formula; symmetry; functional; result
orthorhombic Ta5WMo6; Immm, #71; DFT (r2SCAN); "stiffness coefficient c11 371 GPa; stiffness coefficient c12 165 GPa; stiffness coefficient c13 219 GPa; stiffness coefficient c22 429 GPa; stiffness coefficient c23 165 GPa; stiffness coefficient c33 371 GPa"
tetragonal Ca2InSnN; P4/mmm, #123; DFT (r2SCAN); DOS(EF) (with SOC) 0.28 per eV per atom